1. YScGaN3 (space group P3m1): DFT-LDA (remark: doubtful: it includes the strain energy of another functional's geometry) formation energy -1.72 eV per atom
2. LiAgGa2Te4 (space group I-4), +1.2% uniaxial strain along [110]: HSE06 hybrid DFT theoretical smallest direct gap 1.892 eV, energy relative to the unstrained cell 0.557 meV/atom, uniaxial stress, positive in tension 0.487 GPa
3. CaNi2Cd (space group R-3m), same cell size and shape as BaNi2Cd: DFT (PBEsol) density of states within about 0.2 eV of the Fermi level 0.681 states/eV per atom, mean Fermi velocity 4.224 10⁵ m/s
4. Ta2Ti3C2N3 (space group P3m1): r2SCAN+SOC density of states within about 0.2 eV of the Fermi level 0.477 states/eV per atom, largest spin moment on one atom 0.634 μB, largest orbital moment on one atom, in size 0.023 μB
5. Zr3N (space group P6_322): r2SCAN+SOC density of states within about 0.2 eV of the Fermi level 0.528 states/eV per atom
6. Cd4SSe3 (space group Cm): r2SCAN+rVV10 theoretical band gap 1.11 eV
7. Ti4WRu3 (space group I4/mmm): SCAN theoretical band gap 0.00 eV
8. In3Te4 (space group R-3m), +0.5% (0001) biaxial strain: rVV10 strain normal to the (0001) plane -0.637 %
9. YCo2P2 (space group I4/mmm), -2.4% (100) biaxial strain: DFT (PBEsol) lowest optical phonon at the zone centre (negative if imaginary) 184.3 cm⁻¹
10. TiNbWAl (space group P4mm), at 2.5 GPa: HISS+SOC volume 16.1 Å³ per atom
11. Ba2Ag2SeTeF2 (space group P4mm), +3% biaxial strain in the (100) plane, other dimensions held: PET-MAD-S 1.6 (machine-learned potential) (remark: without LO-TO splitting) highest zone-center phonon frequency 241 cm⁻¹
12. InAl5P3Sb3 (space group P3m1): MACE-MPA-0 (machine-learned potential) formation energy -0.26 eV per atom
13. InGa2AlSb4 (space group R3m): r2SCAN meta-GGA lattice constant a 4.419 Å, lattice constant c 43.37 Å, density 5.219 g/cm³, mean distance to the nearest neighbour 2.679 Å
14. LaCuNiP2 (space group I-4m2): DFT (PBEsol) density of states within about 0.2 eV of the Fermi level 0.472 states/eV per atom, shear modulus (Hill average) 46.27 GPa, Young's modulus (Hill average) 121.9 GPa, elastic constant C11 237.8 GPa, elastic constant C12 59.57 GPa, elastic constant C13 91.65 GPa
15. CsClF6 (space group R-3m), -1% axial strain in the [11-20] direction: HSE06 hybrid DFT volume 19.2 Å³ per atom
16. bromine monochloride (space group Cmcm), -0.5% (100) biaxial strain: r2SCAN+D3(BJ) (remark: doubtful: it relaxed to a cell whose proportions differ from the given one's by over 8%) energy relative to the unstrained cell 0.161 meV/atom, mean in-plane stress, positive in tension -0.176 GPa